{"compound": "Ruddlesden-Popper Ba₂RuO₄", "method": "r2SCAN+rVV10", "E_form [eV atom⁻¹]": -2.37}